Computed values

formula & space group & theory & result \\
\hline
CeCsKS₃ & C2/c, monoclinic & r2SCAN+rVV10 shifted to the HSE06 gap & refractive index at long wavelengths 2.10; electronic permittivity 4.42; refractive index at 589 nm 2.39; birefringence at long wavelengths 0.211; birefringence at 589 nm 0.393; onset of direct absorption at 1 per μm 2.32 eV \\
Br₃SmY & C2/m, monoclinic & r2SCAN+rVV10 & energy of formation -1.78 eV/atom \\
Sr2CaLaO4 & P2/m & r2SCAN meta-GGA & unscreened plasma energy of free electrons 3.73 eV; least unscreened plasma energy over polarisations 3.49 eV; lowest plasmon 1.93 eV; interband onset 0.68 eV; width of clear window above plasmon 3.08 eV; sunlight absorbed by an opaque piece 55 % \\
Ni3CrTe4 & P-43m & r2SCAN meta-GGA & calculated band gap 0.00 eV \\
Br₂F₆RuTl₃ & C2/m, monoclinic & r2SCAN meta-GGA & quadrupole coupling size (Br) 84.4 MHz; highest NQR line (Br) 42.4 MHz \\
Al₃RhY₂ & R3̄m, rhombohedral & r2SCAN meta-GGA & electrons per atom (filled shells, Y 4d) 2.1; band centre from the Fermi level (filled shells, Y 4d) -2.09 eV; electrons per atom (filled shells, Rh 4d) 8.4; band centre from the Fermi level (filled shells, Rh 4d) -2.50 eV; electrons per atom (filled shells, Al 3p) 2.3; band centre from the Fermi level (filled shells, Al 3p) -2.93 eV \\
AlCoIrTa & F4̄3m, cubic & r2SCAN meta-GGA & elastic constant (C11) 315 GPa; elastic constant (C12) 196 GPa; elastic constant (C44) 145 GPa \\
arsenic & P3̄m1, trigonal & r2SCAN+rVV10 & reflectance (450 nm) 39 %; reflectance (550 nm) 36 %; reflectance (633 nm) 35 %; reflectance (650 nm) 35 % \\
PdV₂W & Cmmm, orthorhombic & r2SCAN meta-GGA & permittivity at 633 nm (ε1) -0.16; permittivity at 633 nm (ε2) 30 \\
As₄Cl₂O₅ & P2₁/c, monoclinic & r2SCAN+rVV10 & mean Bader basin volume (As) 16.9 Å³; mean Bader basin volume (O) 14.5 Å³; mean Bader basin volume (Cl) 30.2 Å³ \\
P₃PuZn₃ & Cmcm, orthorhombic & r2SCAN meta-GGA & nearest neighbours (Zn–P) 2.30 Å; nearest neighbours (Pu–P) 2.86 Å \\
TlCrF3 & P4/mbm & r2SCAN+U & nearest neighbours (Cr–F) 1.97 Å; nearest neighbours (Tl–F) 2.98 Å \\
Na2CeSc2Se6 & C2/m & r2SCAN+rVV10 & mean Bader charge (Na) 0.86 e; mean Bader charge (Ce) 1.84 e; mean Bader charge (Sc) 1.81 e; mean Bader charge (Se) -1.20 e \\
Pd2Au5Zn5 & C2/m & r2SCAN meta-GGA & electrons per atom (filled shells, Pd 4d) 9.6; band centre from the Fermi level (filled shells, Pd 4d) -3.17 eV; electrons per atom (filled shells, Au 5d) 9.8; band centre from the Fermi level (filled shells, Au 5d) -4.81 eV; electrons per atom (filled shells, Zn 3d) 10; band centre from the Fermi level (filled shells, Zn 3d) -7.64 eV \\
ScTbTe₄Tl₂ & P2/m, monoclinic & r2SCAN+rVV10 & energy of formation -1.15 eV/atom \\
AsCLi₃NiO₇ & P2₁/m, monoclinic & HSE06 hybrid DFT & calculated band gap 5.49 eV \\